{"formula": "vacant O site with NH introduced, near the interface of amorphous Al₂O₃ on amorphous InGaZnO₄", "case": "d_int = 5.1 Å (in a-Al₂O₃, from interface #1)", "xc": "HISS", "remark": "one site in one model; a metastable level in HSE06; the passivant doesn't stay bonded at the defect; the same calculation in HSE06 missed its lab check", "(+2/+1) charge transition level above the VBM of amorphous InGaZnO₄ [eV]": 2.13, "(+1/0) charge transition level above the VBM of amorphous InGaZnO₄ [eV]": 1.13}
{"formula": "V_O with added H near the a-SiO₂/a-InGaZnO₄ interface (model 2)", "case": "d_int = 1.7 Å (in a-SiO₂, from interface #1)", "xc": "r2SCAN", "remark": "one site in one model; one charge is only metastable; the passivant doesn't stay bonded at the defect; includes a wider rearrangement of the stack; an unsure charge correction; the same calculation in HSE06 missed its lab check", "(+3/+2) charge transition level above the VBM of amorphous InGaZnO₄ [eV]": 2.13}
{"formula": "oxygen vacancy (V_O) close to the interface between amorphous HfO₂ and amorphous InGaZnO₄", "case": "at a depth of 6.3 Å in amorphous InGaZnO₄ from interface 1, with 2 Ga and 1 In nearest neighbors", "xc": "TASK", "remark": "one site in one model; the glass itself may hold the carrier; a nearby site is lower; a lower state of another sort isn't counted; includes a wider rearrangement of the stack; not converged with the cell's size; a lower structure may be missing; the same calculation in HSE06 missed its lab check", "(+2/0) charge transition level above the VBM of amorphous InGaZnO₄ [eV]": 1.58}